Simulation summary

r2SCAN+rVV10 with HSE06 band edges run on Y3Au3Bi4 (space group I-43d), Bi_i, optimal growth conditions for forming the defect (remark: further charges may be stable) finished: formation energy at the VBM for charge state +5 = 1.93 eV, formation energy at the VBM for charge state +4 = 1.76 eV, formation energy at the VBM for charge state +3 = 1.55 eV, formation energy at the VBM for charge state +2 = 1.99 eV, formation energy at the VBM for charge state +1 = 2.23 eV, formation energy at the VBM for charge state 0 = 2.98 eV